DFT results

When Ga_Si-Ga_Si in α-quartz SiO2 (P3_221) (charge -1, spin 1/2, about C1 symmetry, nucleus: O with 1 Si at 1.58 Å and 1 Ga at 1.78 Å, 2.91 Å from the atom with the most spin) is calculated with PBEsol on HSE06 geometries, the ¹⁷O isotropic hyperfine coupling constant is 0.11 MHz, the electron–nuclear dipolar coupling constant T for ¹⁷O (A∥ = A_iso + 2T) is -10.5 MHz, the ¹⁷O quadrupolar coupling constant C_Q is -4.72 MHz and the atomic spin population (Voronoi partitioning) is 0.065 electrons.
We ran DD-PBE0 on HSE06 geometries on Ge on Zr's site next to Y on Zr's site in monoclinic ZrO2 (P21/c) (charge 0, spin 1/2, about C1 symmetry, nucleus: O with 3 Zr at 2.12 to 2.18 Å and 1 O at 2.20 Å, with the most spin) (remark: a lower, rearranged state exists) and found that its ¹⁷O isotropic hyperfine coupling constant is -59.3 MHz, its electron–nuclear dipolar coupling constant T for ¹⁷O (A∥ = A_iso + 2T) is -83.9 MHz, its ¹⁷O quadrupolar coupling constant C_Q is -7.81 MHz and its atomic spin population (Voronoi partitioning) is 0.519 electrons.
We ran DD-PBE0 on HSE06 geometries on Mg on Hf's site next to Si on Hf's site in monoclinic HfO2 (P21/c) (charge -1, spin 1/2, about C1 symmetry, nucleus: O with 1 Si at 1.72 Å and 1 Hf at 2.20 Å, with the most spin) (remark: this charge is never the stable one) and found that its ¹⁷O isotropic hyperfine coupling constant is -65.3 MHz, its electron–nuclear dipolar coupling constant T for ¹⁷O (A∥ = A_iso + 2T) is -86.8 MHz, its ¹⁷O quadrupolar coupling constant C_Q is 8.19 MHz and its atomic spin population (Voronoi partitioning) is 0.529 electrons.
When N_O-F_O in theta-Al2O3 (C2/m) (charge +1, spin 1/2, on the O site with 3 Al at a mean 1.83 Å and the O site with 3 Al at a mean 1.79 Å, about C1 symmetry, nucleus: O with 3 Al at 1.73 to 1.90 Å, 2.84 Å from the atom with the most spin) is calculated with PBEsol on HSE06 geometries, the ¹⁷O isotropic hyperfine coupling constant is -3.77 MHz, the electron–nuclear dipolar coupling constant T for ¹⁷O (A∥ = A_iso + 2T) is -5.73 MHz, the ¹⁷O quadrupolar coupling constant C_Q is 3.27 MHz and the atomic spin population (Voronoi partitioning) is 0.035 electrons.